{"compound": "amorphous SiO2 with 4.1 OH per nm²", "system": "band of the antisymmetric C-H stretch of CH3 bonded to Si (4 modes per cell) at the reacting site after the step O-H* + SiMe3(OMe) → O-SiMe2(OMe)* + CH4, 1.5 nm² cell", "method": "DFT (PBEsol)", "remark": "such values missed their lab check in r2SCAN+rVV10; one small patch, and a learned potential made the glass; the product may have lower forms", "harmonic wavenumber (intensity-weighted mean) [cm-1]": 3043}